{"formula": "ZrTiVO6", "sg": "Pna2_1, No. 33", "xc": "r²SCAN+U", "E_form [eV atom⁻¹]": -3.19}
{"formula": "W2MoN5", "sg": "Cm, No. 8", "xc": "DFT (r2SCAN)", "V/N [Å3/atom]": 10.0}
{"formula": "Ti2CuSn", "sg": "I4/mmm", "xc": "DFT (r2SCAN)", "E_form [eV atom⁻¹]": -0.26}
{"formula": "Ti3Se4", "sg": "P63/m", "case": "(11-20) surface", "xc": "DFT (r2SCAN)", "surface energy σ [J/m2]": 0.54}
{"formula": "Cr2Se2IBr", "sg": "Pmm2, No. 25", "xc": "hybrid DFT (HSE06)", "calculated band gap [eV]": 0.96}
{"formula": "Ac2O2Se", "sg": "I4/mmm", "xc": "r²SCAN+rVV10", "density ρ [g/cm³]": 8.36, "signed distance to the hull of all other phases (positive above) [meV/atom]": -125, "cohesive energy Ec [eV atom⁻¹]": 6.62}
{"formula": "GaO(CO2)F", "sg": "P6_3mc, No. 186", "xc": "r²SCAN+rVV10", "calculated band gap [eV]": 4.69}
{"formula": "MgNi2O4", "sg": "Imma", "xc": "hybrid DFT (HSE06)", "average altermagnetic spin splitting (HSE06) [eV]": 0.071}
{"formula": "Cu5MoO4", "sg": "C2/c, No. 15", "xc": "DFT (r2SCAN)", "density ρ [g/cm³]": 5.06, "signed distance to the hull of all other phases (positive above) [meV/atom]": 183, "cohesive energy Ec [eV atom⁻¹]": 4.45, "density of states at the Fermi level [per eV per atom]": 0.28}
{"formula": "Nb2Fe", "sg": "Imma, No. 74", "xc": "DFT (r2SCAN)", "maximum atomic magnetic moment μ_max [Bohr magnetons]": 2.24, "saturation magnetisation μ_0M_s [T]": 0.28, "absolute spin polarisation at the Fermi level [%]": 12, "energy of the lowest non-ferromagnetic order relative to the ferromagnetic state [meV per magnetic atom]": 15}
{"formula": "VPd5S", "sg": "P4/mmm, No. 123", "case": "double counting: fixed, bands: pbesol, kelvin: 600", "xc": "PBEsol+DMFT at 600 K with a fixed double counting, paramagnetic", "DMFT spectral gap in the paramagnetic state [eV]": 0.0, "largest long-time local moment (z component, paramagnetic DMFT) [Bohr magnetons]": 2.06, "maximum DMFT instantaneous local moment √⟨m_z²⟩ [Bohr magnetons]": 2.56}
{"formula": "NbAsS5", "sg": "P-1, No. 2", "xc": "r²SCAN+rVV10", "density ρ [g/cm³]": 3.39, "signed distance to the hull of all other phases (positive above) [meV/atom]": 37, "cohesive energy Ec [eV atom⁻¹]": 4.18}
{"formula": "Li2HgSnSe4", "sg": "Pmn2_1, No. 31", "xc": "r²SCAN+rVV10", "E_form [eV atom⁻¹]": -0.79}
{"formula": "BaMnCuAsTe", "sg": "P4/nmm, No. 129", "xc": "r²SCAN+rVV10", "density ρ [g/cm³]": 6.30, "signed distance to the hull of all other phases (positive above) [meV/atom]": 124, "cohesive energy Ec [eV atom⁻¹]": 3.98}
{"formula": "SrCuIn5", "sg": "Cmmm, No. 65", "xc": "PET-MAD, harmonic, on a structure that the potential relaxed and DFT didn't", "frequency of the softest zone-centre optic mode with a machine-learning interatomic potential (negative when imaginary) [cm⁻¹]": 21, "maximum phonon frequency at Γ from a machine-learned interatomic potential (no NAC) [cm⁻¹]": 215, "minimum phonon frequency over cell-doubling q-points with a machine-learned interatomic potential (negative values denote imaginary frequencies) [cm⁻¹]": 11, "most negative phonon frequency (MLIP, 0 if no imaginary modes) [cm⁻¹]": 0, "maximum phonon frequency (machine-learning potential) [cm⁻¹]": 215, "mean phonon frequency ⟨ω⟩ (MLIP) [cm⁻¹]": 100}
{"formula": "MgNbFe2P2", "sg": "P4/nmm", "case": "double counting: fixed, bands: r2scan, kelvin: 600", "xc": "r²SCAN+DMFT at 600 K with a fixed double counting", "magnetic-ion PDOS normalized to the total DOS at the poorer DMFT gap edge (0 when the gap is absent or determined by a wide band) [%]": 0.00}
{"formula": "Fe6InRh5O18", "sg": "P3, No. 143", "xc": "r²SCAN+U", "V/N [Å3/atom]": 10.6}
{"formula": "LiBi2VO6", "sg": "Cc, No. 9", "xc": "r²SCAN+rVV10", "density ρ [g/cm³]": 6.61, "signed distance to the hull of all other phases (positive above) [meV/atom]": 35, "cohesive energy Ec [eV atom⁻¹]": 4.85}
{"formula": "W3Se5S5(001) surface", "sg": "P1, No. 1", "xc": "r²SCAN+rVV10", "surface energy σ [J/m2]": 0.14}
{"formula": "ZnTi2GeS6", "sg": "Pm, No. 6", "xc": "r²SCAN+rVV10", "net spin moment [μB/atom]": 0.00}
{"formula": "GaGeCO6", "sg": "P-1, No. 2", "xc": "r²SCAN+rVV10", "density ρ [g/cm³]": 3.99, "signed distance to the hull of all other phases (positive above) [meV/atom]": 51, "cohesive energy Ec [eV atom⁻¹]": 5.19}
{"formula": "Ba3Ca2(BO3)3Cl", "sg": "C2221", "xc": "DFT (r2SCAN)", "E_form [eV atom⁻¹]": -3.06}
{"formula": "Nb2V10Au3Hg", "sg": "Pmmm, No. 47", "xc": "DFT (PBEsol)", "bulk modulus [GPa]": 194}
{"formula": "Ti2VSiP5", "sg": "Pnma, No. 62", "xc": "r²SCAN+rVV10", "net spin moment [μB/atom]": 0.00}
{"formula": "antiperovskite Mn3AgN", "sg": "Pm-3m, No. 221", "xc": "DFT (r2SCAN)", "density ρ [g/cm³]": 7.31, "signed distance to the hull of all other phases (positive above) [meV/atom]": -12, "cohesive energy Ec [eV atom⁻¹]": 3.79, "density of states at the Fermi level [per eV per atom]": 0.25}
{"formula": "SrMnO2", "sg": "Cmc21", "xc": "hybrid DFT (HSE06)", "calculated smallest direct gap [eV]": 2.93}
{"formula": "Gd2Mn2O7", "sg": "Cmc2_1, No. 36", "xc": "r²SCAN+U", "V/N [Å3/atom]": 11.3}
{"formula": "LaY3H6", "sg": "R-3m, No. 166", "xc": "r²SCANh", "mass loss as H2 in the first decomposition step [%]": 0.12}
{"formula": "FePd2Al3", "sg": "P-3m1, No. 164", "xc": "DFT (r2SCAN)", "V/N [Å3/atom]": 13.6}
{"formula": "Ni2SiO4", "sg": "Fd-3m", "case": "(210) surface", "xc": "r²SCAN+U", "remark": "may be polar", "surface energy σ [J/m2]": 1.86}
{"formula": "Au2InSn2Si3", "sg": "P-3m1", "xc": "DFT (r2SCAN)", "V/N [Å3/atom]": 22.5}
{"formula": "LaCmAu2", "sg": "P2_1/m, No. 11", "case": "compare: mixture", "xc": "BEEF-vdW against the same mixture relaxed again", "formation energy from competing phases (BEEF-vdW) [meV/atom]": 3}